corundum-type gallium oxide, P_Ga, charge +2, no free-carrier scattering, 1e20 defects/cm³ by HSE06 (partly with r2SCAN force constants) + T-matrix and Boltzmann transport (remark: the same calculation in r2SCAN missed its lab check on dopants that give free carriers; the defect's scattering is probably a little low) → in-plane (⊥ c) lattice thermal conductivity at 300 K 13.0 W m⁻¹ K⁻¹, κ_ph(300 K) along c 14.3 W m⁻¹ K⁻¹
a-InGaO (In:Ga = 1:1), H atom (neighbours Ga at 1.64 Å (which has 4 O), In at 2.09 Å (5 O); nearest O at 2.48 and 2.54 Å) at an O vacancy holding one H (charge -1; as H on metal; the missing O was bonded to 1 In and 2 Ga; nearest metals In at 1.5 Å, Ga at 1.7 Å, Ga at 2.7 Å, Ga at 3.5 Å and In at 3.7 Å) by DFT (r2SCAN) (remark: such values missed their lab check, which had only other elements; a learned potential made the glass; metals trap two of the electrons, and in HSE06 such forms are almost never as stable as charge +1) → ²H NMR quadrupolar coupling parameter C_Q 0.068 MHz, asymmetry parameter of the nuclear quadrupole interaction 0.16
Zn in place of one Si atom in the top plane of the Ru/Si-terminated CsCl-type RuSi(110) surface by RPBE on rescaled rev-vdW-DF2 geometries (remark: the same calculation in rev-vdW-DF2 missed its lab check on pure metals) → formation energy of substitutional Zn on the Si site (referenced to the elemental solids) 0.47 eV, energy change on moving the impurity to this site from an equivalent site 4.2 Å below the surface -0.33 eV
Pd5GaAs [P4/mmm], r2SCAN structure by hybrid DFT (HSE06) → ⟨v_F⟩ 8.49 ×10⁵ m/s
Ta (tantalum) [Im-3m], in shear on (110) along [1-10], other stresses relaxed by DFT (r2SCAN) → bond length d of the most stretched Ta–Ta pair at a shear strain of 0% 3.303 Å, bond length d of the most stretched Ta–Ta pair at a shear strain of 1.4% 3.326 Å, bond length d of the most stretched Ta–Ta pair at a shear strain of 3.5% 3.362 Å, bond length d of the most stretched Ta–Ta pair at a shear strain of 7% 3.421 Å, bond length d of the most stretched Ta–Ta pair at a shear strain of 8.8% 3.450 Å, bond length d of the most stretched Ta–Ta pair at a shear strain of 9.6% 3.464 Å
α-Al2O3 [R-3c], N on O's site, charge 0, spin 1/2, about C2 symmetry, nucleus: Al with 6 O at 1.85 to 2.02 Å, 4.69 Å from the atom with the most spin, mean of 2 alike by hybrid DFT (HSE06) → e²qQ/h of ²⁷Al 2.64 MHz, nuclear quadrupole coupling asymmetry η 0.35, Voronoi spin population of the atom 0.003 electrons, PAW-sphere p spin population of the atom 0.001 electrons, d-orbital spin population in the atom's PAW sphere 0.001 electrons
V_O near the interfaces of a HfO2/SiO2 bilayer on Si(001), 0.8 Å into the amorphous SiO2 from interface 3, the second interface of SiO2 with HfO2, total charge +1, reaction: H in the O vacancy → the vacancy + H on a nearby anion by HISS (remark: one path at one site in one model; not checked against measurements) → forward reaction barrier 2.15 eV
the gas-phase dissociative electron attachment e⁻ + InMe2(NC4H8) → InMe(NC4H8) + CH3⁻, ligand: pyrrolidino by PBE0-D3(BJ)//ωB97X-D3(BJ) (remark: not checked against measurements) → thermochemical threshold at 0 K 2.71 eV
ZnInGaO4 (indium gallium zinc oxide) [R3m], Fe_Zn, ordered model, charge +2, 4 unpaired electrons, no free-carrier scattering, 1e20 defects/cm³, averaged over directions by PBEsol (partly with r2SCAN force constants) + T-matrix and Boltzmann transport (remark: the same calculation in r2SCAN missed its lab check on dopants that give free carriers; the defect's scattering is probably a little low; leaves out scattering by the defect's spin or reorientation; the real, disordered material conducts heat much less well) → phonon thermal conductivity at 300 K with defect-induced force-constant changes but no mass difference 19.0 W m⁻¹ K⁻¹
β-silicon nitride [P63/m], As_N, on the N site with 3 Si neighbours at a mean 1.74 Å, net spin 1 μB at charge -3 and 0 μB at charge -4 by hybrid DFT (HSE06) (remark: it has rearranged away from the named sites; one charge is never the lowest (negative U); an unsure charge correction; such energies were too low in their lab check) → E_opt (vertical), electron photoionization to the conduction band from charge -4 1.73 eV, vertical emission energy for radiative capture of a hole by the defect in charge state -4 4.04 eV
gas-phase reaction Ta(CH3O)5 → Ta(CH3O)4 + CH3O by PBE0-D3(BJ) (remark: not checked against measurements) → molar reaction enthalpy at 298 K 406.6 kJ mol⁻¹, reaction entropy ΔS at T = 298 K and p = 1 bar 191 J/(mol K)
bare W(110), acetone adsorbed, 1.13 nm² cell by optB88-vdW//r2SCAN+rVV10 (remark: not checked against measurements; the adsorbed molecule has a nearly broken bond) → molecular adsorption energy (negative if bound) -1.93 eV
Si(100)-(2×1), with one NH2 and one H on each dimer, and every NH2 on the same side of the row, band of the Si-N stretch of NH2 bonded to Si (mixed with the motion of the slab's own bonds; 3 modes per cell) at the reacting site before the step N-H* + MoO2Cl2 → N-MoO2Cl* + HCl, 1.2 nm² cell by r2SCAN+rVV10 (remark: not checked against measurements; this method's intensities are noisy on Si and Ge, and weak ones by twofold or more) → IR band intensity per simulation cell (electric field along the surface normal) 37 km/mol
gaseous Cr(CO)2, name: dicarbonylchromium by PBE0-D3(BJ)//ωB97X-D3(BJ) (remark: not checked against measurements; a ground state's spin is unsure) → adiabatic electron affinity 0.77 eV, VDE of the anion 0.91 eV
fluorinated m-HfO2(-111) with 18.3 F/nm², reaction Hf* + 4 F* + Hdmae(g) → Hf vacancy + HfF3(dmae)(g) + HF(g) (dmae = 2-dimethylaminoethoxide) at a top Hf atom (originally bonded to already come out onto the surface, 6.3 Å from its site, and has 6 F), in a rebuilt form of the surface, 1.31 nm² cell by RPBE//r2SCAN+rVV10 (remark: r2SCAN+rVV10 missed its lab check on which materials etch; the surface has many rebuilt forms, and lower ones may exist; the surface is metastable, as it has a lower form) → overall reaction energy per atom removed 1.18 eV
B4C (boron carbide) [Cm], Cu_i by hybrid DFT (HSE06) (remark: a lower state may be missing; a further charge may be stable; this method missed its lab check) → highest stable charge state 1 e, minimum stable charge state -1 e
gas-phase reaction SiMe3(OEt) + H2O → SiMe3(OH) + EtOH by PBE0-D3(BJ) (remark: not checked against measurements) → enthalpy change of the reaction at 298 K 4.9 kJ mol⁻¹, reaction entropy ΔS_r (298 K, 1 bar) 21 J/(mol K)
Al3Sc [Pm-3m], Ru on Sc's site at the antiphase boundary on (111), with a shift of 1/2[1-10] by PBEsol on rescaled r2SCAN geometries (VASP) (remark: not checked against measurements; the reference site may not be converged; a lower structure may be missing) → E_seg at the site nearest the fault plane, negative for binding -0.922 eV
polar orthorhombic (Pca21) HfO2 with Al on 6.25% of the cation sites and F on 3.12% of the anion sites, stress-free, one quasi-random Hf30Al2O62F2 cell, single domain, axis 1 the long one and 3 along the polarization as counted from fluorite by DFT-PBEsol (remark: not checked against measurements) → stiffness tensor element c44 65 GPa, stiffness tensor element c55 68 GPa, stiffness tensor element c66 115 GPa
Al(N(CH3)2)2(EtCp) adsorbed on Al/Co-terminated CoAl(110) by optB88-vdW//rev-vdW-DF2 (remark: the same calculation in rev-vdW-DF2 missed its lab check on binding energies) → harmonic free energy of adsorption at 10 Pa and 200 °C -1.52 eV, harmonic free energy of adsorption at 10 Pa and 300 °C -1.16 eV, harmonic free energy of adsorption at 10 Pa and 400 °C -0.80 eV
gas-phase dissociative ionization e⁻ + HfCpH2 → HfH2 + Cp⁺ + 2 e⁻ by CCSD(T)//ωB97X-D3(BJ) (remark: not checked against measurements) → thermochemical threshold at 0 K 13.19 eV
the reaction HfNBr* + H* → HfN* + HBr* on Hf/N-terminated HfN(100) by rev-vdW-DF2 (remark: this method missed its lab check; the program warned about an electronic state; freeing the products takes more than this barrier; only an estimate, as no saddle converged; a reactant or product has no intact minimum) → E_act vs. separately adsorbed reactants 3.04 eV
cyclo[CH(O)CHCHCHCHCH] adsorbed on Mo(110) by RPBE//rev-vdW-DF2 (remark: the same calculation in rev-vdW-DF2 missed its lab check) → formation energy (gas-phase references: H2O, CH4, H2) 6.59 eV
Cu2HfIn [Fm-3m] by DFT-PBEsol (remark: not checked against measurements) → ρ₀λ product (constant mean free path approximation) 12.3 ×10⁻¹⁶ Ω m²
solution-phase Si-Si bond oxidation of SiH(SiH3)2-SiH3 (Si cluster model, oxidizer: H2O2, solvent: water), 3 further explicit waters, etchant at 1 mol/L, multistep oxidation by ωB97M-V/C-PCM//B3LYP-D4 (remark: this method missed its lab check) → Gibbs energy of activation at 25 °C taken as the largest increase from the reactants or any preceding minimum 139.4 kJ mol⁻¹, log10 of the pseudo-first-order Eyring rate constant per bond in s⁻¹ at 25 °C and 1 mol/L etchant -11.6
gas-phase reaction WF3 → WF2 + F by r2SCAN-D4//PBE0-D3(BJ) (remark: spin-orbit coupling is treated only roughly; a ground state's spin is unsure) → bond-breaking enthalpy at 298 K 574.6 kJ mol⁻¹
porous organosilicate glass (SiCOH) with two methyl groups to three Si (modelled as Si27C18O45H54), reaction Si-CH3 + HF → Si-F + CH4 of one molecule with one Si-CH3 bond, at one 1.84 Å bond picked for a low transition state, with the attacked Si bonded to O at 1.62, O at 1.62, O at 1.63 and C at 1.84 Å, and the leaving C to H at 1.09, H at 1.10, H at 1.10 and Si at 1.84 Å at angles of 110°, 111° and 111° to the bond by r2SCAN on r2SCAN+rVV10 geometries (remark: the same calculation in r2SCAN+rVV10 missed its lab check on reaction energies; the glass is a bond-switching model) → ΔE_r (free gas + empty glass → reacted glass + free gaseous byproduct, < 0 if favorable) -1.65 eV
amorphous In-Ga-Zn-O (In:Ga:Zn = 2:1:3), O atom (bonded to 2 In and 1 Ga; 3.19 Å from the defect) at interstitial H (charge +1; as a hydroxyl; nearest metals Zn at 2.3 Å, Zn at 2.4 Å, Ga at 2.5 Å, In at 2.9 Å and In at 2.9 Å) by HSE06 on r2SCAN geometries (remark: such values missed their lab check; a learned potential made the glass) → ¹⁷O C_Q 4.36 MHz
dissociative electron attachment to gas-phase GaCl2 yielding GaCl⁻ + Cl by r2SCAN-D4//ωB97X-D3(BJ) (remark: not checked against measurements) → thermochemical threshold at 0 K 1.92 eV
bare (10-10)-oriented AlN substrate, etch step *AlCl2 + HCl(g) → *AlCl2-Cl + H (on 1 N) (HCl splitting its H-Cl bond; once the site has reacted with 2 HCl), 0.93 nm² cell by r2SCAN+rVV10 (remark: the reference surface relaxed to a lower form; the saddle covers only a later part of the step; the site starts with other ligands than the equation's; charges from the smooth valence density) → transition-state Bader charge summed over all atoms of the incoming gas -0.41 e
bare Ru(0001), tetrakis(dimethylamido)hafnium adsorbed on a full inhibitor layer of CF3COOH (bound by CF3COOH → C2O2F3* + ½ H2; 6.3 per nm²), 1.57 nm² cell by r2SCAN+rVV10 (remark: the adsorbed precursor is ionized, so this holds only at about one per cell) → shortest hydrogen–fluorine distance, from the molecule to an inhibitor 2.43 Å, h(Hf) of the precursor above the uppermost heavy atom of the unperturbed layer 3.5 Å, q_Bader of the adsorbed molecule 0.44 e
4H-silicon carbide [P63mc], Rh_C, 4H polytype, quasi-cubic (k) C site, charge +1 by DFT (r2SCAN) → separation between the rhodium atom and each of its 3 nearest silicon atoms 2.21 Å, radial force constant k_r between Rh and each of its 3 nearest Si neighbours 14.2 eV/Å², d(Rh–Si) for the 4th nearest Si atom 2.24 Å, Rh–Si stretching force constant for the 4th nearest Si atom 11.7 eV/Å²